PBEsol gives HNiOCl (space group P63mc) a net moment of 0.5 μB per atom.

HISS predicts that the ZrMoSi (100) surface (space group Pnma, no. 62) (film thickness 3.5 Å) (remark: doubtful: it includes the strain energy of another functional's geometry) has a surface energy of 3.0 J/m².